Computed values

At the HSE06 level, Se at the C position in β-SiC (lowest-energy structure taken separately for each charge) (remark: not checked against measurements) shows an isotropic elastic dipole in charge state +2 with the Fermi level at the VBM (positive for lattice expansion) of 19.2 eV.
At the HSE06 level, interstitial Ag in zinc blende SiGe [F$\bar{4}$3m, no. 216] (ordered alloy, lowest-energy configuration along the migration path) (remark: not checked against measurements) shows an isotropic elastic dipole in charge state +1 with the Fermi level at the VBM (positive for lattice expansion) of 8.8 eV.
According to HSE06, Si on Ge's site in diamond-cubic Ge [Fd-3m] (in its lowest form at each charge) has a one third of the trace of the isotropic elastic dipole tensor, Tr(P)/3, in the 0 charge state (positive if the defect expands the lattice) of -1.6 eV.
According to DD-r2SCAN, a substitutional Sc atom in cubic C [Fd$\bar{3}$m, no. 227] (lowest-energy structure taken separately for each charge) has an isotropic elastic dipole in charge state -1 with the Fermi level at the VBM (positive for lattice expansion) of 40.3 eV.
At the PBEsol level, Cr at the Ti position in B1 TiC (remark: not checked against measurements) shows a principal value of the isotropic elastic dipole tensor, P (positive = expansive) of -6.8 eV.
According to PBEsol, Mn on Ta's site next to a vacancy of Ta in Ta [Im-3m] (in the lowest form on its migration path) (remark: this method missed its lab check) has a principal value of the isotropic elastic dipole tensor, P (positive = expansive) of -20.0 eV.
According to HSE06, interstitial Al in diamond cubic Si [Fd$\bar{3}$m, no. 227] (at the global minimum of its migration energy profile) (remark: a rival form or path lies close; the same calculation in r2SCAN missed its lab check) has an isotropic elastic dipole in charge state +1 with the Fermi level at the VBM (positive for lattice expansion) of 7.7 eV.
According to HSE06, Cu at the Mg position in rock salt MgO (lowest-energy structure taken separately for each charge) (remark: the supercell may bias an open shell's anisotropy; not checked against measurements) has an isotropic elastic dipole in charge state +1 with the Fermi level at the VBM (positive for lattice expansion) of -1.4 eV.
At the PBEsol level, a substitutional Si atom in fcc Al (remark: this method missed its lab check) shows a principal value of the isotropic elastic dipole tensor, P (positive = expansive) of -1.3 eV.
At the PBEsol level, W at the Ru position in CsCl-type RuAl (remark: not checked against measurements) shows a principal value of the isotropic elastic dipole tensor, P (positive = expansive) of 5.8 eV.
According to PBEsol, a substitutional Zr atom in bcc W (remark: this method missed its lab check) has a principal value of the isotropic elastic dipole tensor, P (positive = expansive) of 7.8 eV.
According to PBEsol, the Pd–vacancy pair in face-centered cubic Au (at the global minimum of its migration energy profile) (remark: a rival form or path lies close; this method missed its lab check) has a principal value of the isotropic elastic dipole tensor, P (positive = expansive) of -10.3 eV.
At the RPBE level, Cd at the Ni position in fluorite-type NiSi$_2$ (remark: not checked against measurements) shows a principal value of the isotropic elastic dipole tensor, P (positive = expansive) of 20.1 eV.
At the RPBE level, Au on Ag's site in Ag [Fm-3m] (remark: the same calculation in PBEsol missed its lab check) shows a principal value of the isotropic elastic dipole tensor, P (positive = expansive) of -0.2 eV.
At the r2SCAN level, a substitutional Zr atom in body-centered cubic Mo (remark: the same calculation in PBEsol missed its lab check) shows a principal value of the isotropic elastic dipole tensor, P (positive = expansive) of 8.1 eV.
According to RPBE, a substitutional Sb atom in face-centered cubic Rh (remark: the same calculation in PBEsol missed its lab check) has a principal value of the isotropic elastic dipole tensor, P (positive = expansive) of 8.7 eV.